Simulation summary

crystal, space group, case, theory, remark, result
ZnCaP (001), "C2/m, monoclinic", film thickness 6.3 Å, DFT-HSE06, -, mean nearest-neighbour distance 2.619 Å; film thickness measured between the outermost atomic centers 3.549 Å; separation of the closest pair of atoms 2.490 Å
GaAl2Te3, C2/m, "Cd substituting for Al (next to 1 Al and 3 Te), 1 in 12", TM, doubtful: it includes the strain energy of another functional's geometry, substitution energy 0.74 eV
CuSr, "Pnma, orthorhombic", -, DFT-r2SCAN, -, electronic DOS in a window of about ±0.4 eV centered on the Fermi energy 0.540 states/eV per atom
Mg2C, Fm-3m, -, PET-OMAD-S (machine-learned potential), -, volume per atom 13.3 Å^3/atom
Ca3Pt7Cu2, C2/m, "neutral Cu-on-Ca antisite (16-fold site), 36-atom cell, from the pure elements", DFT-r2SCAN, -, E_f 3.13 eV
Ag₂GeS₂Se (100), "Cmc2₁, orthorhombic", film thickness 17.7 Å, N12, doubtful: it includes the strain energy of another functional's geometry, surface energy γ 0.09 J/m²
AlGaSe₃, -, "neutral Al(Ga) in a sheet, relative to the pure elements, supercell of 60 atoms", MACE-MPA-0 (machine-learned potential), -, E_f -0.65 eV
In3AlAs4, Fmm2, -, DFT-HSE06, -, volume per atom 26.9 Å^3/atom
Gd₂B₃C₂ (010), "Cmmm, orthorhombic", film thickness 6.8 Å, DFT-HSE06, -, E_vac − EF 5.60 eV
HoTiGe, P4/nmm, "(001) surface, 7.6 Å film", PBEsol+SOC, -, electronic DOS in a window of about ±0.2 eV centered on the Fermi energy 1.566 states/eV per atom; maximum spin magnetic moment on a single atom 3.408 Bohr magnetons; largest absolute orbital contribution to an atom's magnetic moment 3.648 Bohr magnetons
6H-zinc sulfide, -, "neutral Va(Zn) (site 2 of 3), Zn-rich environment, 36 atoms per supercell", DFT (LDA), doubtful: it includes the strain energy of another functional's geometry, E_f 4.30 eV
PbPd₂Sc₂, "P4/mbm, tetragonal", "Zn(Pb), 1 in every 6 substituted", DFT-r2SCAN, -, unit cell dimension a 7.601 Å; c-axis lattice parameter 3.330 Å; average distance from the impurity site to the 14 nearest atoms 3.134 Å; ΔV/V (per-atom volumes) -1.352 %